Computed values

| Compound | Space group | System | Method | Remark | Result |
|---|---|---|---|---|---|
| Ir(C2H4)* → Ir* + C2H4* on the Al/Ir-terminated IrAl(110) surface with 5.9 AlCl nm⁻² preadsorbed | - | 1.02 nm² surface supercell | rev-vdW-DF2 | this method puts whole depositions too far uphill; an adsorbed state may be short-lived | reaction energy (each species adsorbed separately) 0.48 eV |
| α-quartz silica | P3221 | Mg-P pair (Mg_Si–P_Si), net magnetization 1 μB (q = 0), 0 μB (q = -1) | HISS | such values missed their lab check | vertical emission energy if radiative (electron capture at charge 0) 4.41 eV; vertical photoionization energy (electron release from charge -1) 7.43 eV; vertical emission energy if radiative (hole capture at charge -1) 1.54 eV; vertical photoionization energy (hole release from charge 0) 4.57 eV |
| TiCpCl3 adsorbed on Si/Ti-terminated Ti5Si3(0001) | - | - | detailed balance with unit sticking on optB88-vdW//rev-vdW-DF2 | the same calculation in rev-vdW-DF2 missed its lab check on binding energies; the program warned about an electronic state | log10 of the desorption rate constant in s⁻¹ (200 °C) -8.5; log10 of the desorption rate constant in s⁻¹ (300 °C) -3.9; log10 of the desorption rate constant in s⁻¹ (400 °C) -0.7 |
| diniobium nitride | P-31m | Cd interstitial defect (Cd_i) | RPBE on r²SCAN geometries | not checked against measurements | solution energy (against bulk Cd) 7.36 eV |
| the reaction cyclo[CCHCH2CH2CHCHCHCH]* → cyclo[CCHCH2CHCHCHCHCH]* + H* on Al/Cu-terminated θ-CuAl2(101) | - | - | RPBE//rev-vdW-DF2 | the barrier may be too low, as DFT didn't follow the whole path | activation barrier from the adsorbed reactant 1.42 eV |
| reaction Rh(EtCp)(cod)* → Rh(cod)* + (EtCp)* on Rh(111) precovered with 5.7 NH per nm² | - | 1.57 nm² cell, cod: 1,5-cyclooctadiene | r²SCAN+rVV10//rev-vdW-DF2 | the same calculation in rev-vdW-DF2 missed its lab check on clean surfaces' barriers; any barrier to entering the layer is left out; the saddle is mainly another motion than the bond's breaking; the slab's lower magnetic state isn't used | energy of the transition state relative to the gas-phase reactant -0.18 eV |
| gold | Fm-3m | neutral lattice vacancy (V_Au) | optB86b-vdW on r²SCAN geometries | not checked against measurements | formation energy 0.61 eV |
| amorphous In-Ga-Zn-O (In:Ga:Zn = 4:1:1) | - | O atom (neighbours In at 2.10 Å (which has 4 O), Zn at 2.13 Å (5 O), In at 2.27 Å (6 O), In at 2.29 Å (4 O); 3.31 Å from the defect) at an O vacancy with one H 3.5 Å away (charge 0; as H on metal; the missing O was bonded to 2 In, 1 Ga and 1 Zn; the metals nearest to the vacant site are Zn at 1.9 Å, In at 1.9 Å, Zn at 2.7 Å, In at 2.7 Å and In at 3.5 Å) | LAK on r²SCAN geometries | a learned potential made the glass; it may ionize in a larger cell; this form is never the stable one in HSE06 | net s spin on the atom (in its PAW sphere) 0.007 electrons; net p spin on the atom (in its PAW sphere) 0.053 electrons |
| an extra Zr atom in amorphous Ta4N | - | relaxed from the largest voids, mean over sites | DFT-r2SCAN | this method missed its lab check; a learned potential made the glass; single hops understate the barrier to diffusion | barrier of the easiest single hop 2.44 eV; solution energy at the easiest hop's saddle (against bulk Zr) 2.75 eV |
| transition state for the gas-phase protolysis reaction SiHF3 + H2 → SiH2F2 + HF | - | reaction path with 2S+1 = 1 | ωB97X-D3(BJ) | - | Si-F distance (breaking bond) 1.90 Å; Si-F Mayer bond order (breaking bond) 0.57; H-H distance (breaking bond) 0.99 Å; H-H Mayer bond order (breaking bond) 0.42; Si-H distance (forming bond) 1.67 Å; Si-H Mayer bond order (forming bond) 0.53 |
| molybdenum | Im-3m | random distribution of Zn on the Mo sublattice, c = 12.0/100 per lattice site | DFT-PBEsol | - | typical distance from Zn to the nearest Zn 2.90 Å; typical distance from Zn to the nearest Mo 2.70 Å; typical distance from Mo to the nearest Mo 2.65 Å |
| (10-10) slab in vacuum with 6 cation layers cleaved from bulk wurtzite AlN (space group P6_3mc) | - | 1 La_Al in a bare 3×2 cell of 92 Å², dopants in the first cation layer | r²SCAN+rVV10 | not checked against measurements | mean effective coordination number of La 2.8; mean bond length of La 2.278 Å; mean Bader charge of La 1.89 e; mean change in the bond vectors far from the dopants 0.00 Å |